Simulation summary

Compound & Case & Method & Remark & Energy of the switched state relative to the initial state, with the dopant sites unchanged [meV per formula unit] & Spontaneous polarization P$_{s}$ (half the switched charge along c) [μC/cm²] \\
\hline
polar orthorhombic (Pca21) HfO2 with La on 6.25% of the cation sites and compensating vacancies on 1.56% of the O sites & (111) film at +3% biaxial strain, one quasi-random Hf30La2O63 cell, uniform polarization reversal through the tetragonal structure & LDA & not checked against measurements; the tetragonal structure is no minimum here, so the path may pass by others & 30.9 & 41.3 \\
polar orthorhombic (Pca21) HfO2 with Ca on 3.12% of the cation sites and Nb on 6.25% of the cation sites & stress-free, one quasi-random Hf29Nb2CaO64 cell, uniform polarization reversal with the polar and spacer layers swapping roles & r2SCAN+rVV10 & not checked against measurements & -0.6 & 54.5 \\
polar orthorhombic ZrO$_{2}$ (space group 29) with a cation-site Ce fraction of 12.5% & film orientation (111), biaxial strain +2%, one Zr$_{28}$Ce$_{4}$O$_{64}$ SQS, switching path: uniform, via tetragonal & r²SCAN & not checked against measurements & -2.0 & 39.2 \\
HfO$_{2}$ (orthorhombic, Pca21, polar) with 3.12% of the anions replaced by N and 3.12% by F & homogeneous switching via polar/spacer layer exchange, stress-free Hf$_{32}$O$_{60}$N$_{2}$F$_{2}$ cell & r²SCAN & not checked against measurements & 51.5 & 48.8 \\
O-deficient orthorhombic Pca2_1 Hf$_{0.5}$Zr$_{0.5}$O$_{2}$ with uncompensated vacancies on 3.12% of the O sites & (001) film, -2% biaxial strain, Hf$_{16}$Zr$_{16}$O$_{62}$ SQS cell, homogeneous polarization switching with polar and spacer layers interchanged & r2SCAN+rVV10 & not checked against measurements & 11.4 & 60.9 \\
Y,Mo-codoped polar orthorhombic HfO$_{2}$ (Pca2₁) with 12.5% Y and 6.25% Mo on the cation sites & fully relaxed, one Hf$_{26}$Y$_{4}$Mo$_{2}$O$_{64}$ SQS, uniform switching through the tetragonal P4_2/nmc structure & LDA & not checked against measurements & 0.6 & 52.6 \\
wurtzite Zn0.67Mg0.33O with Ce on 2.08% of the cation sites and compensating vacancies on 2.08% of the cation sites & stress-free, one quasi-random Zn30Mg16CeO48 cell, uniform polarization reversal through the layered hexagonal structure & PBEsol & not checked against measurements & 0.5 & 85.6 \\